At the r²SCAN level, LaRhPb (space group P-62m, No. 189) shows a zz component of the La electric-field-gradient tensor in its principal axis system of 5.32 ×10²¹ V/m², a La-site field-gradient asymmetry parameter of 0.91, an absolute value of eQV_zz/h at the lanthanum nucleus of 26.5 MHz, a max. NQR freq. (La) of 5.17 MHz, a zz component of the Pb electric-field-gradient tensor in its principal axis system of 18.2 ×10²¹ V/m² and a Pb-site field-gradient asymmetry parameter of 0.81.

According to r²SCAN, Hf2Nb2Zn (space group I4/mmm, No. 139) has an elastic stiffness C11 of 200 GPa, an elastic stiffness C12 of 100 GPa, an elastic stiffness C13 of 101 GPa, an elastic stiffness C33 of 175 GPa, an elastic stiffness C44 of 49.4 GPa and an elastic stiffness C66 of 59.6 GPa.